DFT results

Formula	Symmetry	System	Functional	Theoretical E_gap [eV]
LaPdGaAl2	-	(100)-cut slab, t_film ≈ 9 Å, surface ∥ parent {100}_tet, In replacing the outermost Al	BEEF-vdW	0.00
La2AuGe (110)	Fm-3m, no. 225	film thickness 5.3 Å	HISS+SOC	0.00
VPt4Pd2 (110)	C2/m, no. 12	film thickness 3.5 Å	hybrid DFT (HSE06)	0.00
Y3NiGa3Sn2	P-62m, no. 189	-	HSE03	0.00
InGa3N2As2 (11-20)	P3m1, no. 156	film thickness 5.4 Å	HSE03	1.12
IrCu	P4/nmm, no. 129	-	TASK	0.00
W4SnS10	Cm, no. 8	2D slab, thickness 1 layer	GAM	0.16
CsRbPdSe2	Imm2	(010) surface, 11.4 Å film	TM	0.36